DFT results

Task: estimate the GGA-PBE result for a 2D slab of Pt$_2$ZrTiS$_8$ (keeping the Hf$_2$ZrTiS$_8$ lattice).
Answer: mean distance to the nearest neighbour 2.450 Å, height between the outermost atoms 2.845 Å and mean distance from the Pt site to its 6 nearest neighbours 2.434 Å

Task: estimate the GGA-PBEsol result for Ag2In2SeTe3 (space group C2) (+2.4% biaxial strain in the (001) plane, other dimensions held).
Answer: mean distance to the nearest neighbour 2.713 Å, shortest distance from Te to its first shell of neighbours 2.776 Å and longest distance from Te to its first shell of neighbours 2.840 Å

Q: What does GGA-PBEsol give for Cd$_2$ZnSeTe$_2$ (space group P3m1) ((10$\bar{1}$0) plane strained biaxially by +1.6%, remaining dimensions unchanged)?
A: The mean distance to the nearest neighbour is 2.668 Å, the shortest distance from Cd to its first shell of neighbours is 2.657 Å and the longest distance from Cd to its first shell of neighbours is 2.845 Å.

Task: estimate the PBE+D3(BJ) result for VPBr (space group P-6m2) (on the lattice of TaPBr).
Answer: mean distance to the nearest neighbour 2.466 Å and mean distance from the V site to its 6 nearest neighbours 2.466 Å